DFT results

We ran GGA-PBEsol on the Al vacancy on Al/Lu-terminated C15 Al2Lu(110) (ideal surface with the energetically preferred termination) (remark: not checked against measurements; its lowest form is Al vacancy plus Al on Lu's site plus Lu on Al's site; this ideal face wouldn't be stable in equilibrium) and found that its effective formation energy (against the bulk, stoichiometric crystal at 300 °C) is 0.83 eV. We ran GGA-PBEsol on atomic Ca(ads) on the Ca-terminated (110) plane of CrB-type CaSi (ideal surface with the energetically preferred termination) (remark: not checked against measurements; this ideal face wouldn't be stable in equilibrium) and found that its effective formation energy (against the bulk, stoichiometric crystal at 300 °C) is 0.16 eV. When substitutional Si on the Lu sublattice paired with a single Lu vacancy in LuSi (space group Cmcm) is calculated with r²SCAN (remark: this method missed its lab check on diffusion in compounds; its lowest form is 2 × Lu vacancy plus Si interstitial), the effective formation energy (stoichiometric crystal at 300 °C) is 4.76 eV. When a Si-site vacancy in PdSi (space group Pnma) is calculated with GGA-PBEsol (remark: the same calculation in r2SCAN missed its lab check on diffusion in compounds), the effective formation energy (stoichiometric crystal at 300 °C) is 0.95 eV. We ran GGA-PBEsol on a Si-site vacancy in CoSi2 (space group Fm-3m) (remark: the same calculation in r2SCAN missed its lab check on diffusion in compounds) and found that its effective formation energy (stoichiometric crystal at 300 °C) is 2.51 eV. We ran RPBE on an Al-site vacancy in Al3Ni (space group Pnma) (remark: the same calculation in r2SCAN missed its lab check on diffusion in compounds) and found that its effective formation energy (stoichiometric crystal at 300 °C) is 1.35 eV. We ran r²SCAN on the Al self-interstitial in Pd2Al3 (space group P-3m1) (remark: not checked against measurements) and found that its effective formation energy (stoichiometric crystal at 300 °C) is 0.62 eV. We ran RPBE on the Cu adatom on Al-terminated θ-CuAl2(110) (most stable of the surface-atom displacements tried in the original surface cell) (remark: not checked against measurements) and found that its effective formation energy (against the bulk, stoichiometric crystal at 300 °C) is 0.29 eV. We ran RPBE on V_AlV_Ca in Al2Ca (space group Fd-3m) (remark: the same calculation in r2SCAN missed its lab check on diffusion in compounds) and found that its effective formation energy (stoichiometric crystal at 300 °C) is 2.33 eV. When the Ti adatom on Al/Ti-terminated L10 TiAl(101) (bulk-terminated surface) is calculated with RPBE (remark: not checked against measurements; uses lower magnetic states in which it wasn't relaxed), the effective formation energy (against the bulk, stoichiometric crystal at 300 °C) is 1.29 eV. When the Rh self-interstitial in RhSi (space group P213) is calculated with r²SCAN (remark: not checked against measurements), the effective formation energy (stoichiometric crystal at 300 °C) is 4.11 eV. When the aluminum vacancy defect on the (0001) surface (Al termination) of P6/mmm-structured Zr4Al3 (ideal surface with the energetically preferred termination) is calculated with GGA-PBEsol (remark: not checked against measurements), the effective formation energy (against the bulk, stoichiometric crystal at 300 °C) is 1.23 eV. When the Mo adatom on Si-terminated A15 Mo3Si(110) (ideal surface with the energetically preferred termination) is calculated with RPBE (remark: not checked against measurements; uses lower magnetic states in which it wasn't relaxed), the effective formation energy (against the bulk, stoichiometric crystal at 300 °C) is 1.17 eV. When a single Zr adatom on the Si/Zr-terminated surface of the CuAl2-type Zr2Si(101) slab (ideal surface with the energetically preferred termination) is calculated with GGA-PBEsol (remark: not checked against measurements; this ideal face wouldn't be stable in equilibrium), the effective formation energy (against the bulk, stoichiometric crystal at 300 °C) is 0.60 eV. When a vacant Li site on the Al–Li-terminated (111) surface of Al3Li in the cubic L12 phase (most stable of the surface-atom displacements tried in the original surface cell) is calculated with RPBE (remark: not checked against measurements; its lowest form is Al vacancy plus Al on Li's site; this form of the face wouldn't be stable in equilibrium), the effective formation energy (against the bulk, stoichiometric crystal at 300 °C) is 0.55 eV. When the Hf vacancy on the Hf/Si-terminated (211) surface of CuAl2-type Hf2Si (ideal surface with the energetically preferred termination) is calculated with RPBE (remark: not checked against measurements; its lowest form is Si vacancy plus Si on Hf's site; this ideal face wouldn't be stable in equilibrium), the effective formation energy (against the bulk, stoichiometric crystal at 300 °C) is 0.55 eV. We ran RPBE on a single La vacancy at the La-terminated (331) surface of C15 Al2La (ideal surface with the energetically preferred termination) (remark: not checked against measurements; this ideal face wouldn't be stable in equilibrium) and found that its effective formation energy (against the bulk, stoichiometric crystal at 300 °C) is 0.96 eV. When a Nb-site vacancy in NbSi2 (space group P6222) is calculated with RPBE (remark: the same calculation in r2SCAN missed its lab check on diffusion in compounds), the effective formation energy (stoichiometric crystal at 300 °C) is 2.21 eV. We ran RPBE on an adatom of aluminum on the Al-terminated (001) facet of the P21/m phase of AuAl (ideally cleaved surface, lowest-energy termination, cell angle β = 92°) (remark: not checked against measurements; its lowest form is Al on Au's site plus Au adatom; this ideal face wouldn't be stable in equilibrium) and found that its effective formation energy (against the bulk, stoichiometric crystal at 300 °C) is -0.01 eV. We ran RPBE on the Al adatom on the Al-terminated D0_22 Al3V(001) surface (ideal surface with the energetically preferred termination) (remark: not checked against measurements; this ideal face wouldn't be stable in equilibrium) and found that its effective formation energy (against the bulk, stoichiometric crystal at 300 °C) is -0.04 eV. When atomic Si(ads) on the Si-terminated (101) plane of ThSi2-type LaSi2 (bulk-terminated surface) is calculated with RPBE (remark: not checked against measurements; its lowest form is Si vacancy plus 2 × Si adatom; another, rearranged cut of this plane is lower; this ideal face wouldn't be stable in equilibrium), the effective formation energy (against the bulk, stoichiometric crystal at 300 °C) is -1.09 eV. We ran RPBE on the Si vacancy on Ni/Si-terminated δ-Ni2Si(101) (ideal surface with the energetically preferred termination) (remark: not checked against measurements) and found that its effective formation energy (against the bulk, stoichiometric crystal at 300 °C) is 0.71 eV. When the Si vacancy on Si-terminated W5Si3-type W5Si3(100) (ideal surface with the energetically preferred termination) is calculated with RPBE (remark: not checked against measurements; uses lower magnetic states in which it wasn't relaxed), the effective formation energy (against the bulk, stoichiometric crystal at 300 °C) is 0.38 eV. When Al vacancy in Al3Y (space group P63/mmc) is calculated with RPBE (remark: the same calculation in r2SCAN missed its lab check on diffusion in compounds), the effective formation energy (stoichiometric crystal at 300 °C) is 1.44 eV. We ran RPBE on substitutional Al on the Ta sublattice paired with a single Ta vacancy in Al3Ta (space group I4/mmm) (D0_22 structure) (remark: the same calculation in r2SCAN missed its lab check on diffusion in compounds) and found that its effective formation energy (stoichiometric crystal at 300 °C) is 3.19 eV. We ran RPBE on the Zr vacancy on Al-terminated D023 Al3Zr(101) (ideal surface with the energetically preferred termination) (remark: not checked against measurements) and found that its effective formation energy (against the bulk, stoichiometric crystal at 300 °C) is 0.58 eV. When the Cu adatom on the Al/Cu-terminated (100) surface of C2/m CuAl (ideally cleaved surface, lowest-energy termination, cell angle β = 125°) is calculated with RPBE (remark: not checked against measurements; a lower form of the defect may exist; this ideal face wouldn't be stable in equilibrium), the effective formation energy (against the bulk, stoichiometric crystal at 300 °C) is 0.68 eV. When the Pd adatom on Pd2Si(10-10) (Fe2P prototype, Pd/Si termination) (ideal surface with the energetically preferred termination) is calculated with RPBE (remark: not checked against measurements; the crystal distorts easily, so it may depend on the cell), the effective formation energy (against the bulk, stoichiometric crystal at 300 °C) is 0.15 eV. We ran GGA-PBEsol on the aluminum vacancy on the aluminum-terminated (100) face of RhAl in the CsCl structure (ideal surface with the energetically preferred termination) (remark: not checked against measurements; this ideal face wouldn't be stable in equilibrium) and found that its effective formation energy (against the bulk, stoichiometric crystal at 300 °C) is -1.07 eV. When the Ti adatom on Si-terminated C49 TiSi2(021) (ideal cut) is calculated with r²SCAN (remark: not checked against measurements; uses lower magnetic states in which it wasn't relaxed; another, rearranged cut of this plane is lower; this ideal face wouldn't be stable in equilibrium), the effective formation energy (against the bulk, stoichiometric crystal at 300 °C) is 1.45 eV. We ran GGA-PBEsol on the Sc vacancy on the Sc/Si-terminated (001) surface of CrB-type ScSi (bulk-terminated surface) (remark: not checked against measurements) and found that its effective formation energy (against the bulk, stoichiometric crystal at 300 °C) is 1.19 eV. When Ru vacancy in RuSi (space group Pm-3m) is calculated with GGA-PBEsol (remark: the same calculation in r2SCAN missed its lab check on diffusion in compounds), the effective formation energy (stoichiometric crystal at 300 °C) is 0.84 eV.